* CdZnSeTe (Cc), (010) surface, 4.3 Å film: optB88-vdW (remark: doubtful: it includes the strain energy of another functional's geometry) specific surface energy 0.37 J/m^2
* Hf3Zr2Nb2N7 (R3m), Sn substituting for Hf (site 2 of 3), 11.1% Sn: GGA-PBEsol length of lattice vector a 3.179 Å, lattice parameter c 54.44 Å, mean distance between the dopant and its 6 nearest neighbours 2.238 Å, relative change in volume per atom 0.785 %
* Nb<sub>7</sub>Mo (I4/mmm), (100) facet, 6.9 Å thick: GGA-PBEsol specific surface energy 2.47 J/m^2
* silica (SiO<sub>2</sub>) (P1), substitutional niobium impurity at the silicon site (Nb<sub>Si</sub>) (site 2 of 4), x_Nb = 25%: DD-RSH-CAM (remark: doubtful) computed largest energy gap near the Fermi level 6.608 eV [experiment: undoped SiO2 (amorphous, fused silica): band gap = 9.0 eV (298 K)]